According to r2SCAN+rVV10, Sn7MoMg8Sb16 (P-4) has a formation energy per atom of -0.12 eV/atom.
According to r2SCAN meta-GGA, ScCuS2 (C2/m) has a density of 3.95 g/cm³, a decomposition energy ΔE_d (compound minus competing phases) of -30 meV per atom and a cohesive energy E_c of 4.95 eV/atom.
At the r2SCAN meta-GGA level, Mg19Ba5Ge12 (P-62m) shows a formation energy per atom of -0.48 eV/atom.
In experiments on ZrAl2 (P63/mmc), the density is 4.56 g/cm³ (C14, MgZn2 type Laves phase, calculated from X-ray cell). At the r2SCAN meta-GGA level, C14 ZrAl2 (P63/mmc) shows a density of 4.57 g/cm³, a decomposition energy ΔE_d (compound minus competing phases) of -55 meV per atom, a cohesive energy E_c of 4.90 eV/atom and an electronic density of states at the Fermi level N(E_F) of 0.30 per eV per atom.